Simulation summary

| crystal | case | method | shortest adsorbate-to-substrate O–Ir bond distance [Å] | adsorbate O–H bond length [Å] |
|---|---|---|---|---|
| OH adsorbed on Ir(111) with a precoverage of 7.8 CO nm⁻² | slab cell with a surface area of 1.03 nm² | rev-vdW-DF2 | 2.00 | 0.97 |